Simulation summary

Formula  Space group  Functional  Remark  Mixing enthalpy with respect to P31m Mg3Si2GeP6 and P31m Zn3Si2GeP6 [meV atom⁻¹]
Mg2ZnSi2GeP6  Cm  PBE+D3(BJ)  doubtful: it includes the strain energy of another functional's geometry  5.982